Calculated properties

Task: estimate the optB88-vdW//rev-vdW-DF2 result for CH3CHCH2(a) → CH3CHCH(a) + H(a) on the Mo(111) facet (remark: the same calculation in rev-vdW-DF2 missed its lab check).
Answer: forward activation barrier from the adsorbed reactant 0.71 eV and transition-state energy relative to the gas-phase reactant -0.75 eV

Task: estimate the r²SCAN on r²SCAN+rVV10 geometries result for a surface Ru atom (bonded to 9 Ru, and to N and Si of the adsorbate; level with the adsorbate-free surface's top heavy atom) beside reacted SiH3(NEt2) (split into C4H10NSi (on Ru) and 3 × H (on Ru)) on bare (0001)-oriented ruthenium surface (coverage 0.99 per nm²) (remark: other products may be lower).
Answer: Bader effective charge of ruthenium in the ground state 0.14 e and Ru Bader charge (core-hole state, incl. hole charge) -0.16 e

Task: estimate the r2SCAN meta-GGA result for 6.25% Ce-substituted polar orthorhombic ZrO2 (Pca21) with layer-by-layer dopant filling of adjacent cation planes normal to b (stress-free, Zr30Ce2O64 cell, uniform polarization reversal with oxygen crossing the cation planes, through Pbcm) (remark: the same calculation in r2SCAN+rVV10 missed its lab check; real films switch at far lower fields).
Answer: Ec (intrinsic, max. path slope, forward) 14.3 MV/cm and intrinsic Ec from the steepest slope of the path (backward) 14.3 MV/cm

Q: What does r²SCAN+rVV10 give for the reaction O-[C3H9Si]* + Hf(NMe2)4 → O-Hf(NMe2)3* + [C3H9Si]NMe2 (Hf(NMe2)4 = tetrakis(dimethylamido)hafnium) at a full inhibitor layer of (dimethylamino)trimethylsilane (bound by SiMe3(NMe2) + H* → SiC3H9* + C2H7N; 2.0 per nm²), less one molecule per cell, on β-Si3N4(0001) with surface group densities of 6.0 nm⁻² (OH) and 6.0 nm⁻² (NH) (1.50 nm² cell) (remark: not checked against measurements; an unconfirmed saddle; the slab has a lower form)?
A: The apparent barrier (transition state vs. separated reactants) is 1.18 eV and the reaction barrier from the adsorbed state is 2.55 eV.

Q: What does rev-vdW-DF2 give for surface-bound CCHCHC on silicon-terminated C54-TiSi2(111) (remark: this method missed its lab check; the surface itself rearranges)?
A: The formation energy relative to CH4(g) and H2(g) is 5.17 eV.

Task: estimate the r²SCAN with HSE06 band edges result for Ge-site Zn (Zn_Ge) in argutite (germanium oxide) (with the pure elements as reservoirs) (remark: not checked against measurements).
Answer: defect formation energy with EF halfway between the VBM and CBM 3.51 eV and q minimizing the formation energy E_f(q) at EF = Eg/2 above the VBM -2 e

Q: What does r²SCAN ΔSCF on HSE06+D3(BJ) geometries give for an O atom (bonded to 5 Hf at 2.10 to 2.71 Å; 4.4 Å from the defect's centre; 4.7 Å into the amorphous HfO2 from the interface) at an O vacancy (charge +2; 2.1 Å into the amorphous HfO2 from the interface) in a stack of a-HfO2-coated MoS2 monolayer (remark: atoms' shifts narrowly missed their lab check; one small model of the interface)?
A: The O 1s core-level shift (CLS) referenced to the same atom in the defect-free cell is 0.40 eV.

Q: What does LAK on r²SCAN geometries give for an O atom (bonded to 2 In and 1 Ga; to 3 In and 1 Ga without the defect; 3.07 Å from the defect) at an O vacancy holding one H (charge -1; as H on metal; the missing O was bonded to 2 In and 1 Ga; nearest metals In at 2.0 Å, In at 2.0 Å, In at 3.4 Å, In at 3.4 Å and In at 3.5 Å) in In-Ga-O in the amorphous phase (In:Ga at. ratio 3:1) (remark: such values missed their lab check; a learned potential made the glass; metals trap two of the electrons, and in HSE06 such forms are almost never as stable as charge +1)?
A: The ¹⁷O QCC (C_Q) is 3.67 MHz.

Q: What does DFT-LDA give for Sr/Sn co-substituted wurtzite GaN with cation-site fractions of 4.17% Sr and 4.17% Sn (stress-free, one quasi-random Ga44Sr2Sn2N48 cell) (remark: not checked against measurements)?
A: The square of the thickness-mode electromechanical coupling factor kt is 2.0 %.

Task: estimate the ωB97M-V//ωB97X-D3(BJ) result for the gas-phase dissociation Rh(MeCp)(C2H4)2⁻ → Rh(MeCp)(C2H4)⁻ + C2H4 (remark: not checked against measurements; the ion is at best metastable).
Answer: dissociation energy at 0 K 0.44 eV

Task: estimate the PBEsol ΔSCF on HSE06 geometries result for a Si atom (bonded to 3 O at 1.62 to 1.65 Å and 1 C at 1.84 Å; 0.6 Å into the amorphous SiO2 from the interface) in a stack of heterostructure of SiO2 on 4H-SiC with (11-20) substrate orientation (remark: atoms' shifts narrowly missed their lab check; one small model of the interface; the frozen core made Si's shifts 12% too large in test molecules; includes this model's interface dipole).
Answer: Si 2p binding energy shift relative to the average inside the 4H-SiC 1.58 eV, Si 2p core-level shift in the initial-state approximation with respect to the average line inside the 4H-SiC 0.78 eV and screening contribution to the Si 2p binding energy shift relative to the average in the 4H-SiC interior 0.80 eV

Q: What does r²SCAN on r²SCAN+rVV10 geometries give for a Zr atom (in a molecule with no bond to the surface; bonded to 4 N) of intact adsorbed Zr(NMe2)4 on amorphous SiO2 with 4.1 Si-CH3 per nm² (coverage 0.69 per nm²) (remark: one small patch, and a learned potential made the glass)?
A: The Bader effective charge of zirconium in the ground state is 2.33 e, the Zr Bader charge (core-hole state, incl. hole charge) is 2.23 e and the Bader electron gain ΔN of the adsorbate in response to core ionization (overestimates the transferred charge) is 0.05.